crystal & space group & system & functional & remark & lowest q = 0 optical phonon frequency ν_opt (minus sign if imaginary) [cm^-1] \\
\hline
open-framework silicon (Si24) & - & (001) in-plane biaxial strain of -0.75% & PET-OMat-S (machine-learned potential) & - & 57.03 \\
ThSb2 & P4/nmm & +1.5% biaxial strain in the (110) plane, other dimensions held & DFT-r2SCAN & - & 46.50 \\
Pb4S2SeTe & #119 & - & MACE-MPA-0 (machine-learned potential) & - & -59.87 \\
InGaSc2N4 & P-42m & - & DFT-PBE & - & 136.6 \\
GeSi4C4Sn & #156 & - & MACE-MPA-0 (machine-learned potential) & doubtful: it relaxed to a cell whose proportions differ from the given one's by over 8% & 56.03 \\
BeZnSeTe & Pmm2 & +3.6% biaxial strain in the (100) plane, other dimensions held & PBE+D3(BJ) & - & 44.96 \\
1H-AlCaSi & #187 & (0001) in-plane biaxial strain of +0.5% & MACE-MPA-0 (machine-learned potential) & - & 86.52 \\
MoWSe2Te2 & #187 & (0001) in-plane biaxial strain of +2.4% & DFT (LDA) & - & 29.09 \\
Bi2STe2 & - & sheet & PBE+D3(BJ) & - & 40.80 \\
GeSb2S4 & #119 & - & SevenNet-0 (machine-learned potential) & - & -178.0 \\
berndtite (tin disulfide) & #164 & applied [1-100]–[0001] shear of +1.8% & PBE+D3(BJ) & - & 201.0 \\
ordered Si0.5Ge0.5 & #51 & - & GFN1-xTB (tight binding) & - & 82.16 \\
tellurium-I & - & under 4.5 GPa pressure & PBE+D3(BJ) & - & 81.55 \\
Al2NP & #187 & - & rVV10 & - & -257.7 \\
Ti & P6/mmm & -1.6% biaxial strain in the (11-20) plane & MACE-MPA-0 (machine-learned potential) & - & 90.59 \\
AgNaO2 & #12 & - & PET-OMat-S (machine-learned potential) & - & 117.3 \\